Calculated properties

NiCo3Si4 in P21, (001)-oriented surface, 8.9 Å film by PBEsol (remark: doubtful: it includes the strain energy of another functional's geometry) -> surface formation energy 1.73 J m⁻²
WPb2 in P6222, (0001) surface, 12.7 Å film by PET-MAD-S 1.6 (machine-learned potential) -> surface formation energy 0.46 J m⁻²
cubic AlN in F-43m, (110)-oriented surface, 6.2 Å film by revPBE+D3(BJ) (remark: doubtful: it includes the strain energy of another functional's geometry) -> surface formation energy 2.89 J m⁻²
CuNiCo in Imm2, (010)-oriented surface, 8.8 Å film by r2SCAN (remark: doubtful: it includes the strain energy of another functional's geometry) -> surface formation energy 2.11 J m⁻²